Calculated properties

r2SCAN predicts that an O atom (bonded to 2 Ga and 1 Zn; 3.85 Å from the defect) at an O vacancy (charge +2; the missing O was bonded to 2 Ga and 1 Zn; nearest metals Ga at 1.9 Å, Ga at 2.2 Å, Zn at 2.5 Å, Ga at 3.4 Å and Ga at 3.5 Å) in amorphous ternary oxide containing gallium and zinc in a mole ratio of 2 to 1 (remark: not checked against measurements; a learned potential made the glass; without the cell's charged background, about 0.2 eV higher per unit of positive charge; with the core hole its sign may differ) has an initial-state O 1s core-level binding energy shift relative to the O average in the defect-free film of 0.05 eV and an initial-state ΔBE(O 1s) vs. the same atom without the defect of 0.03 eV.
HSE06 on r2SCAN geometries predicts that a recoiling C atom in SiC [P63mc] (4H polytype, on one of the polytype's inequivalent sites, bonded to 4 Si, 192-atom cell at 0 K, kicked about 3° off [10-10], 59° from pointing at a bonded neighbour, on a line that passes 0.7 Å from the Si atom 3.5 Å ahead, one trajectory after a recoil of 32.6 eV) (remark: not checked against measurements) has a maximum potential energy along the trajectory relative to the perfect crystal of 26.85 eV.
PBEsol on HSE06 geometries predicts that a Ni-on-Si substitution (Ni_{Si}) in sinoite (disilicon dinitride oxide) (charge -2, spin 1, about C1 symmetry, nucleus: Si with 1 O at 1.57 Å and 3 N at 1.74 to 1.75 Å, 3.06 Å from the atom with the most spin) (remark: the isotropic part lacks core polarization) has an isotropic HFCC of ²⁹Si of -11.0 MHz and an A_dip(²⁹Si) (A∥ = A_iso + 2A_dip) of -1.00 MHz.
CCSD(T)//ωB97X-D3(BJ) predicts that the gas-phase dissociative electron attachment e⁻ + SiCpMe3 → SiCpMe2 + CH3⁻ (remark: not checked against measurements) has a thermodynamic threshold (T = 0 K) of 3.87 eV.
RPBE ΔSCF on r2SCAN+rVV10 geometries predicts that a C atom (in C13H17HfO; bonded to 3 C and Hf; one of 2 alike) of reacted Hf(MeCp)2Me(OMe) (split into C13H17HfO (on O) and CH3 (on Ru)) on Ru(0001) slab with an ordered (2×2) overlayer of O adatoms in threefold hcp positions (¼ monolayer) (adsorption density 0.57 nm⁻²) (remark: not checked against measurements; other products may be lower) has a core-level C 1s binding-energy shift (relative to C bonded to 3 C and Hf in gaseous Hf(MeCp)2Me(OMe), after adding the adsorbate-free surface's work function) of -0.16 eV.
r2SCAN-D4//ωB97X-D3(BJ) predicts that the gas-phase ion-pair formation e⁻ + GeCl(NMe2)2 → GeCl(NMe2)⁻ + NMe2⁺ (rearranged) + e⁻ (remark: not checked against measurements) has a thermodynamic threshold (T = 0 K) of 6.28 eV.
HSE06-D3(BJ)//r2SCAN+rVV10 gives the etch step (*O)SiF3 + PF3(g) → *OPF2 + SiF4(g) (PF3 breaking the last Si-O back bond; once the site has reacted with 1 HF) on low-quartz SiO2 (0001) surface covered with geminal silanols at 9.7 OH groups per nm² (1.44 nm² supercell) a calculated initial thin-slab band gap including surface states of 7.45 eV, an E_HOMO (slab, before reaction, vs. vacuum) of -9.12 eV, a vacuum-referenced lowest unoccupied eigenvalue of the slab prior to the step of -1.66 eV, a calculated Eg (thin slab with surface states, after the step, any gaseous product desorbed) of 6.96 eV, a highest occupied energy level of the slab relative to vacuum after the reaction step and removal of any gaseous product of -8.23 eV and an E_LUMO − E_vac of the slab (after the step, any gaseous product desorbed) of -1.27 eV.
r2SCAN gives polar orthorhombic (Pca21) Hf0.5Zr0.5O2 with Ca on 6.25% of the cation sites and compensating vacancies on 3.12% of the O sites ((111) film at -2% biaxial strain, one quasi-random Hf15Zr15Ca2O62 cell, uniform polarization reversal with the polar and spacer layers swapping roles) (remark: the same calculation in r2SCAN+rVV10 missed its lab check; real films switch at far lower fields) an intrinsic switching field from the maximum slope of the energy path, forward of 8.5 MV/cm and an intrinsic coercive field from the maximum slope of the switching path, backward of 3.3 MV/cm.
harmonic transition-state theory on optB88-vdW//rev-vdW-DF2 gives the reaction Sc(N(CH3)2)3* → Sc(CH3NCH2)(N(CH3)2)2* + H* on Al/Sc-terminated Al3Sc(111) precovered with 3.4 N(CH3)2 per nm² (2.03 nm² surface supercell) (remark: the same calculation in rev-vdW-DF2 missed its lab check on clean surfaces' barriers; the surface itself rearranges; the layer rearranges into a higher form than its reference, and a lower one may exist; may be too fast, as any rise to the separated fragments isn't counted) a base-10 logarithm of the reaction probability per incident gas molecule at 300 °C, if not blocked by the layer of -1.4.
r2SCAN gives the Sc–vacancy complex (Sc_{Hf}–V_{O}) in HZO (HfZrO4) [Pc, No. 7] (O site, CN = 2 Hf + 2 Zr, ⟨d⟩ = 2.19 Å, M = 1 μB (q = 0) and 0 μB (q = -1), metastable geometry for q = 0) a ΔQ (0/-1) of 2.31 amu^½ Å and a maximum ionic displacement between the 0 and -1 charge states of 0.11 Å.
PBEsol predicts that the band of the antisymmetric N-H stretch of NH2 bonded to Si (the higher in wavenumber of 2 such; one mode per cell) at the reacting site before the step N-H* + Hf(NMe2)4 → N-Hf(NMe2)3* + HNMe2 on amorphous Si3N4 with 4.3 NH2 and 4.3 NH per nm² (1.2 nm² cell) (remark: not checked against measurements; one small patch, and a learned potential made the glass; rough, from few k-points) has an in-plane infrared intensity Ix + Iy per cell of 74 km/mol.
LAK on r2SCAN geometries predicts that an O atom (neighbours Ga at 1.88 Å (which has 4 O), Ga at 1.96 Å (6 O), Ga at 2.12 Å (4 O), In at 2.24 Å (6 O); 2.52 Å from the defect) at an O vacancy holding two H (charge 0; as two H on metals; the missing O was bonded to 3 Ga; nearest metals Ga at 1.9 Å, Ga at 2.3 Å, Ga at 2.4 Å, Ga at 2.9 Å and Ga at 3.0 Å) in amorphous ternary oxide containing indium and gallium in a mole ratio of 1 to 2 (remark: such values missed their lab check; a learned potential made the glass; the sign means little, as η is near 1) has a ¹⁷O quadrupolar coupling constant C_Q of -2.21 MHz and an EFG asymmetry parameter η of 0.99.
PBEsol on r2SCAN geometries predicts that an Mg atom inserted into amorphous La2O3 (Fermi level in the centre of the gap) (remark: not checked against measurements; a learned potential made the glass; this method may prefer other sites) has a lowest-energy charge state of 2 e.
r2SCAN with semicore states predicts that a Ga atom (bonded to 5 O at 1.82 to 2.25 Å) in amorphous ternary oxide containing indium and gallium in a mole ratio of 1 to 5 (non-defective cell, melt-quench realization 6) (remark: such values missed their lab check; a learned potential made the glass) has a ⁷¹Ga quadrupolar coupling constant C_Q of 27.8 MHz.
r2SCAN+rVV10//rev-vdW-DF2 gives SiH3SiH2* on Si-terminated NbSi2(10-12) precovered by CH3O* at 7.8 nm⁻² (1.53 nm² surface supercell) (remark: the same calculation in rev-vdW-DF2 missed its lab check on clean surfaces; the surface itself rearranges; an adsorbed state may be short-lived; the clean surface was searched harder than the layer) an adsorption energy difference from the bare surface (positive if weaker) of 2.24 eV.
HSE06 on r2SCAN geometries predicts that an La atom inserted into amorphous CaMgSi2O6 (q = +2, midgap Fermi level, mean over the most stable site in each supercell) (remark: not checked against measurements; a learned potential made the glass; charge or spin leaves the guest in some cells; an electronic state is unsure) has an E_sol vs. isolated La atom of -6.92 eV.
optB86b-vdW on r2SCAN geometries predicts that dissolved Ga in RuTi [Pm-3m, No. 221] (chemical potentials bounded by the elemental phases or spontaneous vacancy formation, competing compounds not considered) (remark: the same calculation in r2SCAN missed its lab check; this route is in doubt) has an equilibrium Ea for Ru-vacancy-assisted diffusion from the ground-state site, Ru-rich of 8.93 eV, an activation energy for Ti-vacancy-mediated diffusion at equilibrium under Ru-rich conditions, referenced to the most stable site of 4.72 eV, an activation energy for Ru-vacancy-mediated diffusion at equilibrium under Ti-rich conditions, referenced to the most stable site of 5.08 eV and an equilibrium Ea for Ti-vacancy-assisted diffusion from the ground-state site, Ti-rich of 6.99 eV.
detailed balance with unit sticking on r2SCAN+rVV10//rev-vdW-DF2 predicts that CH3CH(CH3)NCHCH3/Ni2Al3(10-11) (Al-terminated) (remark: the same calculation in rev-vdW-DF2 missed its lab check on binding energies) has a log10 k_des (s⁻¹) at 200 °C of -5.7, a log10 k_des (s⁻¹) at 300 °C of -1.4 and a log10 k_des (s⁻¹) at 400 °C of 1.5.
LAK with a full core hole on r2SCAN geometries predicts that an O atom (neighbours Ga at 1.91 Å (which has 4 O), Ga at 2.07 Å (5 O), In at 2.23 Å (5 O), In at 2.24 Å (7 O)) in amorphous ternary oxide containing indium and gallium in a mole ratio of 3 to 1 (quenched, defect-free, sample ID 5, 1 eV broadening applied, energy calibrant: measured ZnO peak) (remark: such values missed their lab check; a learned potential made the glass) has an O K-edge XANES onset energy at σ = 0.25 Mb of 532.26 eV, an absorption-weighted mean photon energy ⟨E⟩ at the O K edge from 528 to 548 eV of 538.51 eV, an O K-edge NEXAFS peak position (1st of 3) of 533.9 eV, a photon energy of O K-edge absorption peak 2 of 3 of 536.8 eV and an O K-edge XAS peak energy E_peak (3rd of 3) of 540.6 eV.
r2SCAN+rVV10 predicts that the Mo/o-Hf0.5Zr0.5O2/Mo stack in short circuit ((001)-oriented Pca2_1 film, (110)-oriented metal) (8 cation planes thick, ordered alloy, bcc Mo strained to fit the film, abrupt single-domain model, polarization counted from cubic fluorite, with Pt in place of the metal of the electrode's first plane at its top interface, at the top electrode) (remark: this method missed its lab check; an electrode reconstructed; includes any change in the interface's bonding) has a switching-induced shift of the electron injection barrier (P away from minus toward the electrode) of -1.01 eV and an effective electrode screening length (λ_eff) of -0.077 Å.
r2SCAN ΔSCF on r2SCAN+rVV10 geometries predicts that a surface O atom (bonded to H and 2 Hf; accepting an H bond from O; 0.2 Å below the adsorbate-free surface's top heavy atom) beside reacted HF (split into F (on Hf) and H (on O)) on hydroxylated monoclinic HfO2(001), with 7.6 bridging OH per nm² (coverage 0.95 per nm²) (remark: its lab check passed, but had no case like this; other products may be lower) has an O 1s core ionization energy (relative to the vacuum level of the surface with no adsorbate, calibrated using one experimental peak) of 537.21 eV, an O 1s BE shift from the substrate signal of 1.90 eV, an O 1s BE shift from the substrate line (initial-state part only) of 0.78 eV and a final-state component of the O 1s CLS (referenced to the substrate line) of 1.12 eV.
HISS predicts that interstitial H close to the interface of Al2O3 on the In-terminated (001) surface of InP (4.4 Å into the amorphous Al2O3 from interface 1, the upper cation-terminated (001) face of InP against Al2O3, bonded to 1 O at charge +1, bonded to 2 Al at charge -1) (remark: one site in one model; a metastable level in HSE06; the same calculation in HSE06 missed its lab check) has a (0/-1) charge transition level above the VBM of InP of 0.84 eV.
harmonic transition-state theory on RPBE//rev-vdW-DF2 predicts that the reaction Si2H6* → SiH3SiH2* + H* on Si-terminated tetragonal MoSi2(112) precovered with 5.6 I per nm² (1.24 nm² cell) (remark: the barrier may be far too high, as the path may not begin at the reactant's lowest pose; the surface itself rearranges; the layer rearranges into a higher form than its reference, and a lower one may exist; the search may have missed a lower arrangement of the layer) has a base-10 logarithm of the reaction probability per incident gas molecule at 300 °C, if not blocked by the layer of -21.1.
DD-r2SCAN gives Fe on Hf's site in HfSiO4 [I41/amd] (net spin 5 μB at charge -1 and 4 μB at charge -2) a double acceptor level (1-/2-) above Ev of 4.83 eV and a double acceptor level (1-/2-) below Ec of 3.76 eV.
r2SCAN+rVV10 predicts that a short-circuited RuO2(100)/HfO2(001)/RuO2(100) capacitor with a polar Pca2_1 film and O-terminated electrodes (8 cation planes thick, rutile RuO2 strained to fit the film, abrupt single-domain model, polarization counted from cubic fluorite, polarized from bottom to top, with one O moved from the film's outermost layer into the electrode at the top interface, one per 79 Å², neutral cell) (remark: not checked against measurements; an electrode reconstructed) has a distance between the vacant site and its nearest Ru neighbour in the relaxed structure of 2.06 Å, a distance between the vacant site and its nearest O neighbour in the relaxed structure of 2.50 Å, a distance between the vacant site and its nearest Hf neighbour in the relaxed structure of 2.08 Å, a distance from the moved O to the nearest Ru after relaxation of 1.90 Å and a distance from the moved O to the nearest O (after relaxation) of 2.14 Å.
ωB97X-D3(BJ) predicts that the gas-phase formation of Ni(OOH)Cl and HCl from NiCl2 and H2O2 by protonolysis has a 298 K reaction entropy at 1 bar of 3.8 J/(mol K) and a ΔZPE of reaction of -10.6 kJ mol⁻¹.
DD-r2SCAN predicts that the Ge–Mg complex (Ge_{C}–Mg_{C}) in carbon (C) [Fd-3m, No. 227] (spin state with total moment 1 μB for defect charge -1 and 0 μB for defect charge -2) (remark: it has rearranged away from the named sites; the pair isn't bound at some charges; such values missed their lab check) has a photoluminescence linewidth at 0 K for recombination of a valence-band hole with the defect in charge state -2 of 0.34 eV.
DD-PBE0 on HSE06 geometries gives Ba on Zr's site in monoclinic ZrO2 [P21/c] (charge -1, spin 1/2, about C1 symmetry, nucleus: Zr with 7 O at 2.01 to 2.74 Å, 2.74 Å from the atom with the most spin) (remark: this charge is never the stable one) a CQ(⁹¹Zr) of 30.4 MHz and a net unpaired spin inside the atomic Voronoi polyhedron of -0.011 electrons.
rev-vdW-DF2 gives the band of the antisymmetric Ti-O stretch of OH bonded to three Ti (2 modes per cell) at the reacting site before the step O-H* + SiMe3(NMe2) → O-SiMe3* + HNMe2 on O-capped TiN(111), 1 ML O at next-layer N sites, H on one O in three (0.9 nm² supercell) (remark: not checked against measurements; an idealized termination; less sure, as it couples to atoms that were held) an IR intensity per cell from the dynamic dipole normal to the surface of 0.0 km/mol.
rev-vdW-DF2 with HSE06 band edges predicts that a Cu-on-Al substitution (Cu_{Al}) in zinc-blende aluminum antimonide (atoms exchanged with reservoirs of the pure elements) (remark: not checked against measurements) has a midgap formation energy of 1.30 eV and a thermodynamically stable charge state at EF = E_VBM + Eg/2 of -2 e.
r2SCAN+rVV10 gives initially bare tetragonal SrTiO3(001), TiO2-ended, after replacing 9.9 O per nm² by S (1.21 nm² cell) (remark: a rebuilt layer, which a real surface needn't reach) a Q_Bader (mean, before modification) of surface Sr that ends up bonded to 2 added S of 1.62 e, a mean atoms-in-molecules (AIM) Bader charge after the modification for surface Sr having 2 added S in its coordination shell of 1.61 e, an avg. Sr-O back bond length, surface before modification, intact bonds, surface Sr with 2 added S of 2.694 Å and an average length of the unbroken Sr–O back bonds after surface modification, for surface Sr atoms with 2 added S attached of 2.667 Å.
PBEsol with spin–orbit coupling + Landauer transport gives silicon at the (110) twist boundary (Σ3) of bcc tungsten (substitutional at W site, 4.69 solute atoms/nm²) (remark: the same calculation in r2SCAN missed its lab check on pure metals' clean boundaries; the functionals differ widely on the added resistance; may not be converged) a ΔγGB (specific resistance change from the clean GB) of 0.12 fΩ m², an area-specific resistance of 1.77 fΩ m², a mean probability of electron backscattering at the interface of 57.0 % and a Landauer conductance divided by cross-sectional area of 0.3225 ×10¹⁵ S/m².